Calculations on the (110) tetragonal TaTiC2 surface (P4/mmm) (t_film = 8.8 Å) with PET-OMAD-S (machine-learned potential) yield a surface energy of 1.82 J/m2.

Calculations on a boron substitutional on carbon (site 2 of 2) in trigonal Si2CGe (P3m1) (with 12.5% boron) with GFN1-xTB (tight binding) yield a density of states within about 0.4 eV of the Fermi level of 0.090 states/eV per atom.

With DFT-LDA, we obtain for a two-dimensional structure of InGaSTe (remark: doubtful) an electron affinity of 4.19 eV.

Calculations on a neutral selenium vacancy (site 1 of 3) in a sheet of PtSeTe (periodic cell with 36 atoms) with GGA-PBE yield a height between the outermost atoms of 14.24 Å, a mean outward shift of the defect site's first shell of neighbours of 0.078 Å and a largest shift of a host atom of 0.199 Å.

With GGA-PBE, we obtain for the (001) surface of CrB-type SrSi (Cmcm) (12.1 Å film) a work function of 2.85 eV.

Calculations on Si3Ge2C (Pm) with GFN1-xTB (tight binding) yield a density of states within about 0.4 eV of the Fermi level of 0.159 states/eV per atom and an energy of mixing from SiGe and SiC in the Pm structure of 94.90 meV/atom.

With GGA-PBEsol, we obtain for neutral antisite germanium on the silicon sublattice (site 1 of 2) in trigonal SnGe9Si2 (P3m1) (pure-element reservoirs, 36-atom supercell) a defect formation energy of -0.08 eV.

Calculations on a (11-20) slab of NaCrSe2 (thickness ≈ 8 Å, indices referred to the ordered cell, Ag substituted for the outermost Na) with HSE yield a net moment of 0.75 μB/atom.

Calculations on Ga4TeSSe2 (P3m1) with r2SCAN+D3(BJ) yield an energy of formation of -0.61 eV/atom.

Calculations on PbCd2SeTe2 (Cm) with PET-MAD-S 1.6 (machine-learned potential) yield a shear modulus (Hill average) of 11.82 GPa, a Young's modulus (Hill average) of 31.46 GPa, a Poisson's ratio (Hill average) of 0.331, a longitudinal speed of sound in a polycrystal of 2.719 km/s, a transverse speed of sound in a polycrystal of 1.368 km/s and an elastic Debye temperature of 141.6 K.

Calculations on Si3C2 (Cm) with GGA-PBE yield a density of states within about 0.4 eV of the Fermi level of 0.161 states/eV per atom.

Calculations on the (001) orthorhombic CoWP surface (Pnma) (t_film = 13.5 Å) with r2SCAN+rVV10 yield a calculated band gap of 0.00 eV.

Calculations on tetragonal NbW2CrP2 (P4mm) with PET-OMat-S (machine-learned potential) yield an energy of formation of -0.26 eV/atom.

With optB88-vdW, we obtain for a two-dimensional structure of orthorhombic Bi2Se3 (thickness 1 layer) an electron affinity of 4.50 eV.

Experimentally, GaSe (phase not stated) has an ionisation energy of 5.4 eV. With r2SCAN+rVV10, we obtain for a two-dimensional structure of 3R-GaSe (3 monolayers) (remark: doubtful) an ionization energy of 5.54 eV.

Calculations on neutral antisite magnesium on the thallium sublattice (site 1 of 2) in orthorhombic Mg3Hf3Tl2 (Amm2) (pure-element reservoirs, 32-atom supercell) with DFT-LDA yield a defect formation energy of 0.66 eV.

Calculations on the (010) orthorhombic IrCuGe2 surface (Pnnm) (t_film = 9.8 Å) with PW91 yield a density of states within about 0.2 eV of the Fermi level of 0.546 states/eV per atom.

Calculations on the (100) tetragonal LaSi2NbO8 surface (I-4m2) (t_film = 10.3 Å) with GGA-PBEsol yield a mean distance to the nearest neighbour of 1.729 Å, a distance between the film's outermost nuclei of 9.223 Å and a shortest distance between two atoms of 1.589 Å.

With HSE06@PBE, we obtain for the (11-20) trigonal LaYO3 surface (P3m1) (t_film = 7.6 Å) a calculated smallest direct gap of 4.573 eV.

With r²SCAN, we obtain for the (11-20) surface of K2PtC2 (P-3m1) (5.2 Å film) an electron affinity of 0.37 eV.

With GGA-PBEsol, we obtain for the (100) tetragonal InBi surface (P4/nmm) (t_film = 14.7 Å) a mean distance to the nearest neighbour of 3.077 Å, a distance between the film's outermost nuclei of 12.01 Å and a shortest distance between two atoms of 3.040 Å.

With GGA-PBE, we obtain for orthorhombic Al4PAs3 (Amm2) a calculated widest gap near the Fermi level of 1.331 eV and a calculated gap between filled and empty levels of 1.331 eV.

With r²SCAN, we obtain for the (010) surface of FeB-type YNi (Pnma) (4.1 Å film) (remark: doubtful: it includes the strain energy of another functional's geometry) a surface energy of 1.31 J/m2.

With r2SCAN+D3(BJ)-ATM, we obtain for a two-dimensional structure of tetragonal ZnSn3O4 (I4mm) (2 monolayers) a mean electron mass of 0.79 m_e.